DFT results

Compound; Space group; System; Method; Lattice thermal conductivity along the a axis within a single 100 nm grain [W m⁻¹ K⁻¹]; Lattice thermal conductivity κL of an individual 100 nm crystallite along the b axis [W m⁻¹ K⁻¹]; κL along c in a single 100 nm grain [W m⁻¹ K⁻¹]
Sr₂BiGaS₅; Cmc2₁; at 600 K; r2SCAN+rVV10; 1.3; 0.53; 0.56
PrTaO4; P21/c; at 600 K; r²SCAN; 1.3; 1.6; 2.3
BeSiSb₂; I4̄2d; at 300 K; r2SCAN+rVV10; 20; 20; 18
Mg₃Al₂N₄; C2/c; at 300 K; r²SCAN; 5.9; 6.2; 6.7
Zr₂Pd₂GaSb; I4̄2d; at 600 K; r²SCAN; 4.0; 4.0; 3.8
InNbO₄ (indium niobate); C2/m; at 600 K; r²SCAN; 2.1; 4.1; 2.1
Gd₃MnGaS₇; P6₃; at 300 K; r²SCAN; 1.0; 1.0; 1.6
Ca₂NBr (calcium nitride bromide); R3̄m; at 600 K; r²SCAN; 2.7; 2.7; 1.3